Calculated properties

When palladium ditelluride (PdTe2) (Pbca, orthorhombic) is calculated with PET-MAD-S 1.6 (machine-learned potential) (remark: doubtful: it includes the strain energy of another functional's geometry), the E − E_pyrite is 3.090 meV per atom.
We ran r2SCAN+rVV10 on ruthenium diselenide (RuSe2) (Pnnm, orthorhombic) and found that its E − E_pyrite is 19.43 meV per atom.